Simulation summary

alpha-PbO2-type GeO2 (Pbcn), (100) face, d_slab = 6.6 Å | MACE-MPA-0 (machine-learned potential) | E_surf: 1.43 J m⁻²
GeSiCSn (P3m1) | DFT (PBE) | D(E) averaged from about 0.2 eV below to about 0.2 eV above EF: 0.044 states/eV per atom
CoAl4 (R-3m) | MEAM (force field) (remark: without LO-TO splitting) | highest-frequency Γ mode without LO–TO splitting: 343 cm^-1
InGaSSe (P3m1), Ge substituting for Ga (next to 1 Ga and 3 S), 1 in 8 | MACE-MPA-0+D3(BJ) (machine-learned potential) | substitutional energy: 1.13 eV
Eu3Ni4In4 (I-43m) | PET-OMat-S (machine-learned potential) | enthalpy of formation: -0.34 eV/atom
Zn6SeTe5 (P1) | MACE-MPA-0 (machine-learned potential) | V/N: 28.7 A^3/atom
α-MoO3 (Pnma) | PBE0@PBE | computed band gap Eg: 4.25 eV [experimental value: optical gap = 3.0 eV (optical absorption)]
CaMnBi2 (P4/nmm), (100) face, d_slab = 9.1 Å | DFT (PBE) (remark: not the ground state) | net magnetization: 0.80 Bohr magnetons per atom
Cd2PI (R3m), (11-20) face, d_slab = 8.7 Å | DFT (PBE) | conduction band minimum below the vacuum level: 3.86 eV
In, (111) slab, thickness ≈ 8 Å, Ti substituted for the outermost In | DFT (PBE) | net magnetization: 0.58 Bohr magnetons per atom
SnPS3 (R-3), nanosheet, number of layers: 1 | DFT (PBEsol) | valence band maximum below the vacuum level: 5.79 eV
WTiN2 (P-3m1) | SevenNet-0 (machine-learned potential) | V/N: 10.0 A^3/atom
ZnSiN2 (R3m) | PBE0@PBE | computed band gap Eg: 2.75 eV
GeSb2Te4 (R-3m), neutral Ge-on-Te antisite (next to 3 Sb and 3 Te), vs. pure elements, 28 atoms/cell | PET-OMat-S (machine-learned potential) | formation enthalpy: -0.06 eV
Sc2Sb2SeTe5 (Cm), (010) face, d_slab = 6.0 Å | DFT (PBEsol) | computed Eg (direct): 0.360 eV
Zr3TiPt4Si4 (Pm), neutral Si-on-Pt antisite (site 1 of 4), vs. pure elements, 24 atoms/cell | DFT (PBEsol) | formation enthalpy: 2.10 eV